First-principles data

GaN, F_{N}–As_{N} pair, charge +1, spin 1/2, about C1 symmetry, nucleus: Ga with 2 N at 1.92 Å and 1 As at 2.28 Å, with the most spin
functional: r2SCAN on HSE06 geometries
remark: this charge is never the stable one
⁶⁹Ga quadrupole coupling constant: 35.9 MHz
net unpaired spin inside the atomic Voronoi polyhedron: 0.317 electrons